Simulation summary

crystal & symmetry & system & theory & AIMD crystal volume at 1800 K [Å3/atom] \\
\hline
HfTaC2 & R-3m & temperature: 1800, phases: crystal & DFT-r2SCAN & 12.22 \\